First-principles data

Calculations on orthorhombic HfPdGe (space group Cmc2_1) with N12 yield a calculated bandgap energy of 0.00 eV.
Calculations on the (110) surface of orthorhombic SrCaAuAl (space group Amm2) (7.8 Å thick layer) with HSE06 yield a calculated bandgap energy of 0.00 eV.
Calculations on ferroelectric LN with HSE06 yield a calculated bandgap energy of 5.11 eV. Experiment gives it an optical gap of 3.8 eV (single crystal, approximate, absorption edge at 330 nm).
With HLE17, we obtain for the (0001) surface of trigonal Co2Si3 (space group P-3m1) (4.6 Å thick layer) a calculated bandgap energy of 0.00 eV.
Calculations on the (110) surface of beta-nickel(II) pyrophosphate (9.9 Å thick layer) with HSE06 (remark: not the ground state) yield a calculated bandgap energy of 4.37 eV.
With PBEsol, we obtain for YSeF (space group P63/mmc) a calculated bandgap energy of 1.69 eV.
With HISS, we obtain for the (010) surface of orthorhombic HfCo6Ga5 (space group Cmmm) (18.3 Å thick layer) a calculated bandgap energy of 0.00 eV.
Calculations on TlSe-type InGaSe2 with HISS yield a calculated bandgap energy of 0.00 eV.
Calculations on the (001) surface of orthorhombic zinc(II) oxide (space group Pnma) (10.4 Å thick layer) with HSE06 yield a calculated bandgap energy of 2.72 eV. Measurements on bulk ZnO (phase not stated) find a band gap of 3.37 eV (bulk literature value).
With N12-SX, we obtain for the (010) surface of monoclinic Sc4S5Se (space group C2/m) (3.7 Å thick layer) a calculated bandgap energy of 2.69 eV.
With PBEsol, we obtain for the (110) surface of tetragonal Ti2TaGe (space group P4/mmm) (4.7 Å thick layer) a calculated bandgap energy of 0.00 eV.
Calculations on a (100)-oriented slab of TaGa2Al (~11 Å slab cut parallel to {110} of the tetragonal parent structure, with Sn occupying the outermost Al sites) with HISS yield a calculated bandgap energy of 0.00 eV.
With HSE06, we obtain for the (100) surface of SrPb2F6 (space group Immm) (8.3 Å film) a calculated bandgap energy of 5.96 eV.
Calculations on the (10-11) surface of rhombohedral CuGaSn (space group R-3m) (11.0 Å thick layer) with HSE06 yield a calculated bandgap energy of 0.00 eV.
Calculations on an atomically thin sheet of monoclinic Ta2W2MoS10 (space group Cm) (2L) with HSE06+D3(BJ) (remark: doubtful) yield a calculated bandgap energy of 0.22 eV.
Calculations on orthorhombic Ba2TaAs3 (space group Cmcm) with HISS yield a calculated bandgap energy of 0.00 eV.
With r²SCAN, we obtain for the (11-20) surface of trigonal YGa3Al2 (space group P-3m1) (4.5 Å thick layer) a calculated bandgap energy of 0.00 eV.
Calculations on the (11-20) surface of YInSnBr6 (space group P312) (7.4 Å film) with LDA yield a calculated bandgap energy of 2.92 eV.
With HSE06, we obtain for the (11-20) surface of rhombohedral CsLaTe2 (space group R-3m) (14.1 Å thick layer) a calculated bandgap energy of 2.20 eV.
With HISS, we obtain for the (11-20) surface of hexagonal Mg4Rh2SnGe (space group P-6m2) (11.0 Å thick layer) a calculated bandgap energy of 0.00 eV.
With HSE12s, we obtain for a sheet of SnPt3S8 (space group P2/m) (3 layers) a calculated bandgap energy of 2.10 eV.
With HSE03, we obtain for the (100) surface of tetragonal InBi3Te4 (space group I4/mmm) (9.6 Å thick layer) a calculated bandgap energy of 0.00 eV.
With HSE06, we obtain for rhombohedral InGa4AsSb4 (space group R3m) a calculated bandgap energy of 0.00 eV.
Calculations on orthorhombic Ba3Os2RuRh3P6 (space group F222) with HSE06 yield a calculated bandgap energy of 0.00 eV.